DFT results

formula, symmetry, system, method, remark, result
second intermediate species in Si–N bond rupture via H3PO4 attack on SiF3-N(SiH3)2 (a molecular model of silicon nitride) in water, -, "no further explicit waters, etchant at 1 mol/L, associative path; at this point: adduct", ωB97M-V/SMD//B3LYP-D4, -, Wiberg index of the scissile Si–N bond to the leaving group 0.46; IAO-derived charge of the silicon center 2.02 e; IAO charge on the leaving N -1.10 e; WBI of the newly formed Si–O bond 0.62
"aqueous conversion of [Ta(C2O4)3(H2O)2]⁻ (dodecahedral, singlet, ligand bound by 6 carboxyl O) to [Ta(C2HO4)(C2O4)2(OH)(H2O)]⁻ (pentagonal bipyramidal, singlet, ligand bound by 5 carboxyl O, protonated at carboxyl O)", -, "balanced by liquid water; ligand, in any protonation state: oxalate", PBE0-D3(BJ)/SMD//B3LYP-D4 with no outer waters, not checked against measurements, ΔG°(25 °C) 3.4 kJ mol⁻¹
hafnium dioxide, -, "primary knock-on oxygen atom, monoclinic baddeleyite, a < b < c, β = 99°, PKA site CN = 4 (Hf), N = 192 atoms, T = 0 K, recoil angle ≈ 3° to [100] and 61° to a bonded neighbor's direction, O atom 2.8 Å ahead at impact parameter 1.1 Å, E_PKA = 42.8 eV, one MD run", r2SCAN molecular dynamics, -, recoil atom kinetic energy after 27.44 fs 15.09 eV; recoil atom kinetic energy after 41.25 fs 8.56 eV; recoil atom kinetic energy after 62.71 fs 1.03 eV; recoil atom kinetic energy after 93.6 fs 0.02 eV; recoil atom kinetic energy after 140.85 fs 0.62 eV; recoil atom kinetic energy after 208.33 fs 0.43 eV
iron substituting for gallium near the interface of amorphous Al2O3 on amorphous InGaZnO4, -, "site in the amorphous InGaZnO4 film, 0.4 Å off interface 2, CN = 5 (O)", HISS, one site in one model; shallow levels aren't counted, lowest-formation-energy charge state with the Fermi level at the valence band edge of amorphous InGaZnO4 1 e; stable charge state at the CBM of amorphous InGaZnO4 -1 e
"unsupported w-ZnO(0001) film (P6_3mc, 7 cation layers)", -, "2 × 2, OH⁻ and H⁺ adsorbed on the positive and negative faces respectively, 2 of each per cell, 1 Be for Zn per 36 Å² cell in the outermost cation layer on the negative side", r2SCAN+rVV10, not checked against measurements, solution energy (taking up wurtzite BeO and giving off wurtzite ZnO) 0.378 eV per Be
the reaction H2O* → OH* + H* on Ru/Si-terminated CsCl-type RuSi(110) precovered with 13.4 O per nm², -, 0.97 nm² cell, RPBE//rev-vdW-DF2, "the surface itself rearranges; the layer has a lower arrangement that the search missed; the layer rearranges into a higher form than its reference, and a lower one may exist; may include a further rebuilding of the surface", barrier height from the adsorbed reactant to the transition state 1.16 eV
amorphous In-Zn oxide (In:Zn = 5:1), -, "In atom (bonded to 5 O and 1 H; to 5 O without the defect; 2.13 Å from the defect) at interstitial H (charge -1; as H on metal; nearest metals In at 1.8 Å, In at 2.1 Å, In at 2.8 Å, In at 3.1 Å and In at 3.2 Å)", LAK on r2SCAN geometries, "such values missed their lab check, which had only other elements; a learned potential made the glass; usually not the lowest form at this charge", QCC C_Q for In-115 -46 MHz
β-trisilicon tetranitride, P6_3/m, "B_Si-Hf_Si pair, charge 0, spin 1/2, about Cs symmetry, nucleus: N with 1 B at 1.56 Å and 2 Si at 1.73 to 1.74 Å, 2.5 Å from the atom with the most spin, mean of 2 alike", PBEsol on HSE06 geometries, -, ¹⁴N isotropic hyperfine coupling constant 3.13 MHz; ¹⁴N anisotropic hyperfine constant b (A∥ = a + 2b) 3.37 MHz; ¹⁴N nuclear quadrupole coupling constant -2.09 MHz; Voronoi spin population of the atom 0.063 electrons
amorphous Ga-Zn-O with Ga:Zn = 1:2, -, "Zn atom (neighbours O at 1.84, 1.87 and 1.92 Å; nearest metal Zn at 2.98 Å; 2.12 Å from the defect) at an O vacancy (charge +2; the missing O was bonded to 4 Zn; nearest metals Zn at 1.9 Å, Zn at 2.1 Å, Zn at 2.4 Å, Zn at 3.0 Å and Zn at 3.3 Å)", LAK on r2SCAN geometries, such values missed their lab check; a learned potential made the glass, ⁶⁷Zn quadrupolar coupling constant C_Q 56.1 MHz; electric field gradient asymmetry parameter 0.46
reaction Mo((CH3)3CN)2(N(CH3)2)2(NH3)* → Mo((CH3)3CN)2(N(CH3)2)2(NH2)* + H* on Mo/N-terminated β-Mo2N(001), -, -, optB88-vdW//rev-vdW-DF2, the same calculation in rev-vdW-DF2 missed its lab check; the program warned about an electronic state; a much lower path may exist, barrier height from the adsorbed reactant to the transition state 2.43 eV
polar Pca2_1 Hf0.5Zr0.5O2(001) slab between the (110) faces of two tungsten electrodes shorted together, -, "8 cation planes thick, ordered alloy, bcc W strained to fit the film, abrupt single-domain model, polarization counted from cubic fluorite, with Ti in place of the metal of the electrode's first plane at its top interface, polarized away from the top interface, at the interface that the polarization points away from", r2SCAN+rVV10, not checked against measurements, "interfacial O–Ti contact density (O in the film, Ti in the electrode) 22.7 per nm²; shortest distance from a film oxygen atom to an electrode titanium atom 1.98 Å; mean separation of film O and electrode Ti atoms in contact across the interface 2.12 Å; interfacial Zr–Ti contact density (Zr in the film, Ti in the electrode) 15.1 per nm²; shortest distance from a film zirconium atom to an electrode titanium atom 2.91 Å; mean separation of film Zr and electrode Ti atoms in contact across the interface 3.56 Å"
magnesia, -, "Mn_Mg center, charge +1, spin 2, about D4h symmetry, nucleus: O with 1 Mn at 1.98 Å and 5 Mg at 2.12 to 2.26 Å, 1.98 Å from the atom with the most spin, mean of 4 alike", r2SCAN on HSE06 geometries, in a test radical the isotropic part was over 25% off the all-electron value, isotropic ¹⁷O hyperfine constant A_iso -3.00 MHz; ¹⁷O anisotropic HFCC A_aniso (A∥ = A_iso + 2A_aniso) 1.49 MHz
interstitial O in the near-interface region of the Al2O3/Al0.25Ga0.75N(0001) system, -, "0.5 Å into the Al0.25Ga0.75N from interface 1, the Ga face, (0001), of Al0.25Ga0.75N against Al2O3, bonded to 1 Al + 3 Ga at charge +2, bonded to 1 Al + 2 Ga at charge -2", hybrid DFT (HSE06), one site in one model; includes a wider rearrangement of the stack; the defect moves or rebonds away from this site; its depth differs with its charge; this method missed its lab check; includes rebonding, configuration-coordinate difference ΔQ between the 0 and -2 charge states 14.7 amu^½ Å
gas-phase reaction MoH2Cp2 + cyclo[NHSiH2NHSiH2] → MoH(cyclo[NSiH2NHSiH2])Cp2 + H2, -, second reactant: a molecular model of a silazane ring of two Si; surface modeled: silicon nitride, ωB97M-V//ωB97X-D3(BJ), -, Eckart tunneling correction factor for the highest transition state at 100 °C 2.7; Eckart tunneling correction factor for the highest transition state at 200 °C 1.8; Eckart tunneling correction factor for the highest transition state at 300 °C 1.5; Eckart tunneling correction factor for the highest transition state at 400 °C 1.3
ordered Hf0.5Zr0.5O2, P2_1, "Br_O center, ordered alloy structure, 2a position with a local environment of 2 Zr, 1 Hf and 1 O, site–neighbour distances averaging 2.21 Å", DD-RSH-CAM, the carriers may be the host's own; a charge may not be stable; this method missed its lab check, (+1/0) CTL above the VBM 5.66 eV; donor ionization energy (+1/0) 1.06 eV; acceptor ionization energy (0/-1) 5.69 eV; (0/-1) CTL below the CBM 1.03 eV
parallel bilayer of CdI2-type CaBr2 midway between AbC AbC and AbC BcA stacking, -, "site order: bottom to top, uppercase = anion", rev-vdW-DF2, not checked against measurements; sensitive to the choice of valence shells, total energy referenced to the AbC AbC stacking order 13.95 meV per unit cell; vertical distance between the nearest atomic planes of adjacent layers 3.291 Å